Within revPBE, an ordered Hg0.5Cd0.5S0.5Te0.5(11-20) slab (space group R3m, #160) (thickness t = 4.4 Å) is found to have an electron affinity of 3.25 eV.

an AuGaO3(010) slab (space group Cc, #9) (thickness t = 12.5 Å) was studied in PBE+D3(BJ), where its electron affinity equals 4.99 eV.

Within DFT-PBEsol, an ordered Sc0.5In0.5N(001) slab (space group I41/amd, #141) (thickness t = 9.1 Å) is found to have an electron affinity of 3.66 eV.

A sheet of Si2AsP was studied in DFT-PBE (remark: doubtful), where its electron affinity equals 3.87 eV.

a SnGe4Si(010) slab (space group Imm2, #44) (H-capped slab of thickness 4.1 Å) was studied in DFT-PBEsol, where its electron affinity equals 3.37 eV.

A sheet of 4H-SnS2 (space group P63mc) (1 layer) was studied in PBE+D3, where its electron affinity equals 5.14 eV. In the lab, SnS2 (P-3m1) shows an electron affinity of 4.16 eV (single crystal, 300 K, slight surface contamination, possible band bending, XPS and IPES).

Within DFT-PBEsol, a magnesium germanium nitride(11-20) slab (space group P3m1, #156) (thickness t = 8.0 Å) is found to have an electron affinity of 4.10 eV.

Within HSE06@PBE, a 2D form of gallium monosulfide (space group P63mc, #186) (1-layer-thick film) is found to have an electron affinity of 3.49 eV.

Within DFT-PBEsol, an ordered Cd0.5Zn0.5Te(11-20) slab (space group P3m1, #156) (thickness t = 8.8 Å) is found to have an electron affinity of 3.55 eV.

an alpha-NaFeO2-type potassium bismuth disulfide(11-20) slab (thickness t = 8.3 Å) was studied in DFT-PBE, where its electron affinity equals 2.42 eV.

A 2D form of MgPbO2 (space group P4mm, #99) (2-layer stack) was studied in HSE06@PBE, where its electron affinity equals 2.24 eV.

Within DFT-PBE, a wurtzite aluminium nitride(10-10) slab (thickness t = 16.2 Å) is found to have an electron affinity of 2.75 eV. When AlN (wurtzite, P63mc) is measured, the electron affinity is 1.9 eV (298 K).

Within HSE06@PBE, a film with its surfaces parallel to the (110) planes of mercury(II) telluride (thickness ≈ 7 Å) is found to have an electron affinity of 4.06 eV.

The (11-20) surface of Hg4ZnTe5 (space group R3m) (6.8 Å film) was studied in DFT-r2SCAN, where its electron affinity equals 4.02 eV.

Within rSCAN, an ordered Hf0.5Ti0.5O2(100) slab (space group C2/m, #12) (thickness t = 15.1 Å) is found to have an electron affinity of 3.73 eV.

The (11-20) surface of In2GaAs3 (space group P3m1) (10.7 Å film) was studied in DFT (LDA), where its electron affinity equals 4.35 eV.